r²SCAN+rVV10 predicts that the (110) surface of chalcopyrite GaSb0.5As0.5 has an E_surf of 0.8 J/m2. r2SCAN gives the (101) surface of In8 Ni1 Sc2 (No. 123) (no spin) an E_surf of 0.8 J/m2. r2SCAN gives the (10-10) surface of La6 Mo1 O12 (No. 148) an E_surf of 0.8 J/m2. r2SCAN predicts that the (2-1-16) surface of CrTi3Te6 (R-3) has an E_surf of 0.3 J/m2. r2SCAN gives the (12-32) surface of Ca3Al2O6 (R-3) an E_surf of 1.4 J/m2. r2SCAN gives the (11-1) surface of LaBiO4 (C2/c) (remark: may be polar) an E_surf of 1.0 J/m2. r²SCAN+rVV10 predicts that the (10-1) surface of K2 S3 Th1 (No. 12) has an E_surf of 0.5 J/m2. r2SCAN gives the (51-2) surface of Ag1 In1 Mn1 Te3 (No. 8) an E_surf of 0.3 J/m2. r2SCAN gives the (11-20) surface of Mn3Co4Si (R-3m) an E_surf of 2.4 J/m2. r2SCAN predicts that the (0001) surface of Ga1 O6 Sb1 Sr2 (No. 148) has an E_surf of 1.5 J/m2. r2SCAN predicts that the (110) surface of Pd5 Rh4 (No. 139) has an E_surf of 2.0 J/m2. r2SCAN gives the (001) surface of Mn3 Pt7 (No. 12) an E_surf of 2.1 J/m2. r2SCAN gives the (310) surface of Sc5BS4 (I4/m) an E_surf of 0.8 J/m2. r2SCAN gives the (101) surface of ordered GaSb0.5P0.5 (No. 122) an E_surf of 0.9 J/m2. r2SCAN predicts that the (11-22) surface of Al3 Mn1 Ta2 (No. 194) has an E_surf of 2.2 J/m2. r2SCAN gives the (100) surface of Ga1 Mo4 Se4 Te4 (No. 216) an E_surf of 0.3 J/m2.